First-principles data

Q: What does PBEsol give for a manganese-for-rhenium substitution in hexagonal C1 Re2 (P6_3/mmc) (1 in 16)?
A: The near-Fermi-level density of states (DOS, window half-width ≈ 0.4 eV) is 0.288 states/eV per atom.

Q: What does PBE give for the (11-20) surface of PtCuGaAs (P3m1) (3.8 Å film) (remark: doubtful: it includes the strain energy of another functional's geometry)?
A: The surface energy γ is 0.72 J/m^2.